First-principles data

At the DD-PBE0 on HSE06 geometries level, Ga on Si's site next to interstitial H in alpha-quartz SiO2 in P3221 (charge -1, spin 1/2, about C1 symmetry, nucleus: O with 1 Si at 1.59 Å, 1 H at 1.66 Å and 1 Ga at 1.93 Å, 1.93 Å from the atom with the most spin) (remark: this charge is never the stable one) shows a ¹⁷O isotropic hyperfine coupling constant of -75.5 MHz, a uniaxial hyperfine constant b of the oxygen-17 nucleus (A∥ = a + 2b) of -12.6 MHz and a spin-up minus spin-down electron count in the atom's Voronoi cell of 0.080 electrons.
According to r2SCAN on HSE06 geometries, interstitial Cu in α-Al2O3 in R-3c (charge +2, spin 1/2, about Ci symmetry, nucleus: O with 4 Al at 1.89 to 2.08 Å and 1 Cu at 2.06 Å, 2.06 Å from the atom with the most spin, mean of 2 alike) (remark: in a test radical the isotropic part was over 25% off the all-electron value) has a ¹⁷O isotropic hyperfine coupling constant of 4.87 MHz and a uniaxial hyperfine constant b of the oxygen-17 nucleus (A∥ = a + 2b) of -0.52 MHz.
At the r2SCAN on HSE06 geometries level, an yttrium substitutional on hafnium in monoclinic HfO$_{2}$ (charge 0, spin 1/2, about C1 symmetry, nucleus: O with 3 Hf at 2.04 to 2.15 Å, 2.69 Å from the atom with the most spin) (remark: a lower, rearranged state exists; in a test radical the isotropic part was over 25% off the all-electron value) shows a ¹⁷O isotropic hyperfine coupling constant of -3.85 MHz and a uniaxial hyperfine constant b of the oxygen-17 nucleus (A∥ = a + 2b) of -5.91 MHz.
At the HSE06 level, a titanium substitutional on hafnium in ordered Hf$_{0.5}$Zr$_{0.5}$O$_{2}$ in #7 (polar orthorhombic phase, Hf and Zr in alternate (001) planes, charge -2, spin 1, about C1 symmetry, nucleus: O with 2 Zr at 2.09 to 2.21 Å, 1 Hf at 2.13 Å and 1 Ti at 2.26 Å, 2.26 Å from the atom with the most spin) shows a ¹⁷O isotropic hyperfine coupling constant of 0.82 MHz, a uniaxial hyperfine constant b of the oxygen-17 nucleus (A∥ = a + 2b) of -0.81 MHz, a ¹⁷O nuclear quadrupole coupling e²Qq/h of -1.35 MHz, an asymmetry parameter η of 0.70, a spin-up minus spin-down electron count in the atom's Voronoi cell of 0.035 electrons and a l = 1 component of the spin population in the atom's PAW sphere of 0.004 electrons.